Simulation summary

orthorhombic EuV<sub>2</sub>O<sub>9</sub>I [Pbcm] by r2SCAN → hole eff. mass (b direction) 4.1 m_0, hole effective mass along the a axis 8.9 m_0, m<sub>h</sub>* along c 10 m_0